1. Ir₇NiSn₄ (C2/m): DFT (r2SCAN) density 16.45 g/cm³, mean distance to the nearest neighbour 2.698 Å, lattice constant a 12.38 Å, lattice constant b 4.060 Å, lattice constant c 8.634 Å, β of the conventional cell 119.1 °
2. Al₄PAsSb₂(0 1 0) surface (Cm), 8.3 Å film: hybrid DFT (HSE06) ionization potential 5.6 eV
3. Sc₅GaN₆ (Pmmm), carbon dopant on a nitrogen site (CN) (site 2 of 4), 1 in 24: hybrid DFT (HSE06) theoretical gap between filled and empty levels 0.000 eV
4. CaNi₄Sb₂ (P4₂/mnm), neutral calcium-site vacancy (VCa), 28-atom cell: DFT (PBEsol) density of states within about 0.4 eV of the Fermi level 0.834 states/eV per atom
5. PdAg₈ (I4/mmm): PET-MAD-S 1.6 (machine-learned potential) formation energy 0.0 eV per atom
6. zirconium triselenide (ZrSe₃) (P2₁/m), copper dopant on a zirconium site (CuZr), 1 in 8: PET-OMat-S (machine-learned potential) (remark: doubtful: it includes the strain energy of another functional's geometry) substitution energy 5.3 eV
7. La₂Rh₄Ge₃Si (P4̄m2), gold dopant on a rhodium site (AuRh) (site 1 of 3), 1 in 16: DFT (r2SCAN) substitution energy 1.1 eV
8. Pd₈Si (I4/mmm): DFT (PBEsol) theoretical band gap 0.0 eV